DFT results

## anatase TiO2, V_{Ti}, charge 0, spin 1, about C1 symmetry, nucleus: O with 1 O at 1.21 Å, part of the defect and with the most spin
hybrid DFT (HSE06) results
remark: the state is in doubt
p-projected spin magnetization within the atom's PAW sphere: 0.850 electrons

## gaseous SiEt4
PBE0-D3(BJ) results
total dipole moment: 0.00 D
E(HOMO): -7.64 eV
theoretical HOMO-LUMO energy gap: 7.41 eV
zero-point vibrational energy: 690.2 kJ mol⁻¹
standard molar entropy at 298 K: 475 J/(mol K)
strongest infrared absorption peak, harmonic wavenumber: 3108 cm^-1

## α-cristobalite SiO2(101) with 4.9 single silanols per nm², band of the umbrella of CH3 bonded to C (6 modes per cell) at the reacting site after the step O-H* + Mo(NtBu)2(NMe2)2 → O-Mo(NtBu)2(NMe2)* + HNMe2, 1.6 nm² cell
rev-vdW-DF2 results
remark: such values missed their lab check in r2SCAN+rVV10; the product may have lower forms
intensity-weighted centroid of the harmonic frequencies: 1337 cm^-1

## wurtzite AlN (P63mc), Ba on Al's site
hybrid DFT (HSE06) results
shortest Ba–N bond length, q = -1: 2.39 Å
off-center distance of the Ba dopant, charge state -1: 0.13 Å

## c-BN, Fe_{B}, defects of charge +1 at 1 × 10²⁰ cm⁻³, no scattering by free electrons or holes
r²SCAN + T-matrix and Boltzmann transport results
remark: this method missed its lab check on dopants that give free carriers; the defect's scattering is probably a little low
lattice thermal conductivity at 300 K with a boundary scattering length of 20 nm: 56.7 W/(m K)
lattice thermal conductivity at 300 K with a boundary scattering length of 100 nm: 137 W/(m K)
lattice thermal conductivity at 300 K with a boundary scattering length of 1000 nm: 237 W/(m K)

## the gas-phase ligand exchange MoOF4 + Si2H6 → MoH(O)F3 + SiH3SiH2F
PBE0-D3(BJ)//ωB97X-D3(BJ) (ωB97X-V for some structures) results
remark: not checked against measurements
ΔH‡ (298 K, singlet path, vs. separated reactants): 77.8 kJ mol⁻¹

## amorphous InGaZnO4, Zn atom (bonded to 4 O; 3.95 Å from the defect) at an O vacancy (charge +2; the missing O was bonded to 2 In, 1 Ga and 1 Zn; nearest metals In at 2.3 Å, Zn at 2.4 Å, In at 2.5 Å, Ga at 2.8 Å and Zn at 3.3 Å)
DFT (r2SCAN) results
remark: such values missed their lab check; a learned potential made the glass
zinc-67 quadrupolar coupling C_Q: 29.2 MHz
EFG asymmetry parameter η: 0.24

## Ir(111), with a quarter layer of O in fcc hollows (2×2), I atom (in HfI3; bonded to Hf) of reacted HfI4 (split into HfI3 (on Ir and O) and I (on Ir)), coverage 0.98 per nm²
r²SCAN ΔSCF on r²SCAN+rVV10 geometries results
remark: not checked against measurements; other products may be lower
I 3d5/2 initial-state shift vs. Hf-bound I in HfI4(g), adsorbate-free surface work function added: -0.32 eV